DFT results

We ran DFT-r2SCAN on In2Al4P3Sb3 (space group P3m1) (-1% biaxial strain in the (11-20) plane) and found that its lowest optical phonon at the zone centre (negative if imaginary) is 27.38 cm⁻¹.
When InGa2AlAs4 (space group Amm2) is calculated with DFT-PBEsol, the lowest optical phonon at the zone centre (negative if imaginary) is 43.99 cm⁻¹.
When Mo2RuAl3 (space group P63/mmc, #194) is calculated with MACE-MPA-0 (machine-learned potential), the lowest optical phonon at the zone centre (negative if imaginary) is 81.37 cm⁻¹.
When Gd6As2PSb3 (space group C2/m, #12) is calculated with MACE-MPA-0 (machine-learned potential), the lowest optical phonon at the zone centre (negative if imaginary) is 71.65 cm⁻¹.
We ran EAM (force field) on TiPtCu4 (space group F-43m, #216) and found that its lowest optical phonon at the zone centre (negative if imaginary) is 51.52 cm⁻¹.
When CsSrH2F (space group P4/mmm) (at 1.5 GPa) is calculated with DFT-PBEsol, the lowest optical phonon at the zone centre (negative if imaginary) is 43.31 cm⁻¹, the mean electronic relative permittivity is 3.123, the long-wavelength refractive index (mean over directions) is 1.767 and the birefringence (extraordinary less ordinary index) is -0.009.
We ran DFT-PBEsol on ordered Mg0.25Cd0.75Te (space group C2/m, #12) and found that its lowest optical phonon at the zone centre (negative if imaginary) is 23.64 cm⁻¹.
When TiNbVW (space group F-43m, #216) (under 6 GPa) is calculated with MACE-MPA-0 (machine-learned potential), the lowest optical phonon at the zone centre (negative if imaginary) is 167.5 cm⁻¹.